DFT results

LDA gives Ni solute at the fcc Rh Σ3 (111)[1$\bar{1}$0] STGB (coherent twin) (Rh-site substitution, solute areal density 5.33 nm⁻²) (remark: the functionals differ on the solute's moment) a nickel solute magnetic moment of 0.00 Bohr magnetons.